First-principles data

| Formula | Space group | System | Functional | Remark | Result |
|---|---|---|---|---|---|
| chalcopyrite-type ZnSnSb2 | - | - | DFT-PBEsol | - | heat of formation -0.02 eV atom⁻¹ |
| Ti-Nb-Bi compound Ti3Nb3Bi2 | R32, rhombohedral | (10-10) surface, 8.7 Å film | SevenNet-0 (machine-learned potential) | - | E_surf 1.28 J/m^2 |
| LaSi2NbO8 | I-4m2 | (100) surface, 3.5 Å film | DFT-PBE | - | electron affinity 5.39 eV |
| lead fluoride (PbF2) | P4_12_12, tetragonal | (0 0 1) surface, 12.1 Å film | DFT-r2SCAN | - | electron affinity 2.04 eV |
| InAl3Sb2As2 | C2, monoclinic | S_Sb defect, 1 in 8 | DFT-r2SCAN | doubtful | cell spin magnetic moment 0.325 μ_B; largest local magnetic moment (spin contribution) 0.033 μ_B |
| WMo3S8 | Cm | sheet, 2 layers | PBE+D3(BJ) | - | theoretical band gap Eg 1.20 eV |
| cobalt nickel silicide (CoNi3Si8) | Cmmm, orthorhombic | Au_Ni defect (site 1 of 2), 1 in 6 | DFT-r2SCAN | doubtful: it includes the strain energy of another functional's geometry | energy of substitution 2.92 eV |
| SnSi3Ge4 | P3m1 | P substituting for Ge (site 2 of 4), 1 in 16 | DFT-r2SCAN | doubtful: it includes the strain energy of another functional's geometry | energy of substitution -0.04 eV |
| CuFeHf2O6 | R3 | neutral Hf interstitial, 40-atom cell, from the pure elements | DFT-PBE | - | formation energy -3.72 eV |
| GeSb2Se2Te2 | R3m, rhombohedral | Bi_Sb defect (site 2 of 2), 1 in 8 | SevenNet-0 (machine-learned potential) | doubtful: it includes the strain energy of another functional's geometry | energy of substitution -0.33 eV |
| cubic double perovskite Ba2YNbO6 | - | V_Ba (q = 0) defect, 30-atom cell, from the pure elements | SevenNet-0 (machine-learned potential) | - | formation energy 8.02 eV |
| Ni-Sn-Bi compound Ni3Sn3Bi | Cm, monoclinic | - | DFT-PBEsol | - | DOS near EF (about ±0.4 eV) 0.454 states/eV per atom |